Simulation summary

Within transition-state theory on rev-vdW-DF2//r2SCAN+rVV10, the reaction O-H* + ZnEt2 → O-ZnEt* + C2H6 (ZnEt2 = diethylzinc) at a full inhibitor layer of aniline (bound by aniline + OH* → C6H6N* + H2O; 4.5 per nm²), less one molecule per cell, on amorphous Al2O3 with 7.2 OH/nm² (1.11 nm² cell, gas at 10 Pa) (remark: not checked against measurements; crowded by its periodic images; one patch of a glass that a learned potential made; the slab has a lower form; with estimated vibrations) is found to have a log10(r_net / s⁻¹) per site at 150 °C, competing reactions neglected of -8.2, a log10(r_net / s⁻¹) per site at 250 °C, competing reactions neglected of -7.0 and a log10(r_net / s⁻¹) per site at 350 °C, competing reactions neglected of -6.2. The reaction C5H14NSi* + H2 → SiMe3(NMe2) + H* at a full inhibitor layer of (dimethylamino)trimethylsilane (bound by SiMe3(NMe2) → SiC5H14N* + ½ H2; 2.0 per nm²) on bare W(110) (1.48 nm² cell, gas at 10 Pa) was studied in transition-state theory on optB88-vdW//r2SCAN+rVV10 (remark: r2SCAN+rVV10 missed its lab check on layers' densities and losses; the loss may only thin the layer; the saddle may be that of another motion), where its log10(r_net / s⁻¹) per site at 150 °C, competing reactions neglected equals -4.0, its log10(r_net / s⁻¹) per site at 250 °C, competing reactions neglected equals -0.6, its log10(r_net / s⁻¹) per site at 350 °C, competing reactions neglected equals 1.1 and its log10(r_net / s⁻¹) per site at 450 °C, competing reactions neglected equals 1.6. The reaction C2H3O2* → C2H3O* + O* at a full inhibitor layer of acetic acid (bound by AcOH → C2H3O2* + ½ H2; 6.7 per nm²) on clean (111) surface of copper (1.48 nm² cell) was studied in transition-state theory on r2SCAN+rVV10 (remark: this method missed its lab check on layers' densities and losses; faster ways of decomposing weren't searched; the product can fall back, so it assumes a further step that takes 1 s; the products may lie far above their lowest places; with estimated vibrations), where its log10(r_net / s⁻¹) per site at 150 °C, competing reactions neglected equals -25.6, its log10(r_net / s⁻¹) per site at 250 °C, competing reactions neglected equals -20.8, its log10(r_net / s⁻¹) per site at 350 °C, competing reactions neglected equals -17.5 and its log10(r_net / s⁻¹) per site at 450 °C, competing reactions neglected equals -15.1. Within transition-state theory on r2SCAN+rVV10, the reaction O-H* + HfCl4 → O-HfCl3* + HCl at a full inhibitor layer of methanethiol (bound by MeSH + OH* → CH3S* + H2O; 3.3 per nm²), less one molecule per cell, on amorphous HfO2 with 6.7 OH/nm² (1.19 nm² cell, gas at 10 Pa) (remark: not checked against measurements; from a constrained structure, not a true saddle; one patch of a glass that a learned potential made; with estimated vibrations) is found to have a log10(r_net / s⁻¹) per site at 150 °C, competing reactions neglected of 1.2, a log10(r_net / s⁻¹) per site at 250 °C, competing reactions neglected of 3.3 and a log10(r_net / s⁻¹) per site at 350 °C, competing reactions neglected of 3.7. Within transition-state theory on rev-vdW-DF2//r2SCAN+rVV10, the reaction Ru(tmm)(CO)3 → Ru(tmm)(CO)2* + CO* (Ru(tmm)(CO)3 = tricarbonyl(trimethylenemethane)ruthenium) at a full inhibitor layer of 1-octanethiol (bound by OctSH → C8H17S* + ½ H2; 5.7 per nm²), less one molecule per cell, on bare Ru(0001) (1.57 nm² cell, gas at 10 Pa) (remark: not checked against measurements; from a constrained structure, not a true saddle; the inhibitors move aside, over an unknown barrier; the reference layer relaxed to a lower form; the top may be a constrained point on the way into the layer; with estimated vibrations) is found to have a log10(r_net / s⁻¹) per site at 150 °C, competing reactions neglected of -15.6, a log10(r_net / s⁻¹) per site at 250 °C, competing reactions neglected of -13.0 and a log10(r_net / s⁻¹) per site at 350 °C, competing reactions neglected of -11.1. The reaction O-H* + Ru(tmm)(CO)3 → O-Ru(CO)3(tmm·H)* (Ru(tmm)(CO)3 = tricarbonyl(trimethylenemethane)ruthenium) at a full inhibitor layer of (dimethylamino)trimethylsilane (bound by SiMe3(NMe2) + H* → SiC3H9* + C2H7N; 3.4 per nm²), less one molecule per cell, on Si(100)-(2×1), with one OH and one H on each dimer, and every OH on the same side of the row (1.18 nm² cell, gas at 10 Pa) was studied in transition-state theory on HSE06-D3(BJ)//r2SCAN+rVV10 (remark: not checked against measurements; the product can fall back, so it assumes a further step that takes 1 s; with estimated vibrations), where its log10(r_net / s⁻¹) per site at 150 °C, competing reactions neglected equals -17.1, its log10(r_net / s⁻¹) per site at 250 °C, competing reactions neglected equals -16.5 and its log10(r_net / s⁻¹) per site at 350 °C, competing reactions neglected equals -16.1. The reaction Y(MeCp)3 → C18H20Y* + H* (by C-H scission, on the surface's metal atoms; Y(MeCp)3 = tris(methylcyclopentadienyl)yttrium) at a full inhibitor layer of aniline (bound by aniline → C6H6N* + ½ H2; 4.5 per nm²) on bare TiN(100) (1.78 nm² cell, gas at 10 Pa) was studied in transition-state theory on rev-vdW-DF2//r2SCAN+rVV10 (remark: not checked against measurements; a higher saddle may lie on the way; a product has no bond to the surface, and might desorb; assumes that the H is carried off; from a constrained structure, not a true saddle; other bonds change too; with estimated vibrations), where its log10(r_net / s⁻¹) per site at 150 °C, competing reactions neglected equals -35.1, its log10(r_net / s⁻¹) per site at 250 °C, competing reactions neglected equals -28.6 and its log10(r_net / s⁻¹) per site at 350 °C, competing reactions neglected equals -24.1. Within transition-state theory on r2SCAN+rVV10, the reaction C10H23Si* + H2O → C10H24OSi + H* at a full inhibitor layer of (dimethylamino)dimethyl(octyl)silane (bound by SiMe2(nOct)(NMe2) + H* → SiC10H23* + C2H7N; 2.8 per nm²) on amorphous SiO2 with 4.1 OH/nm² (1.45 nm² cell, gas at 10 Pa) (remark: this method missed its lab check on layers' densities and losses; one patch of a glass that a learned potential made; the reference surface relaxed to a lower form; the slab has a lower form) is found to have a log10(r_net / s⁻¹) per site at 150 °C, competing reactions neglected of -9.9, a log10(r_net / s⁻¹) per site at 250 °C, competing reactions neglected of -8.1, a log10(r_net / s⁻¹) per site at 350 °C, competing reactions neglected of -6.9 and a log10(r_net / s⁻¹) per site at 450 °C, competing reactions neglected of -6.0.